DFT results

crystal	system	method	remark	⁶⁷Zn quadrupole coupling constant (C_Q) [MHz]	asymmetry parameter of the nuclear quadrupole interaction
a-GaZnO (Ga:Zn = 1:5)	Zn atom (neighbours O at 1.98, 2.05 and 2.16 Å; H at 1.67 Å; nearest metal Zn at 2.85 Å; 1.67 Å from the defect) at interstitial H (charge -1; as H on metal; nearest metals Zn at 1.7 Å, Zn at 1.7 Å, Zn at 2.2 Å, Zn at 2.8 Å and Zn at 3.4 Å)	HSE06 on r2SCAN geometries	such values missed their lab check; a learned potential made the glass; usually not the lowest form at this charge	-23.8	0.63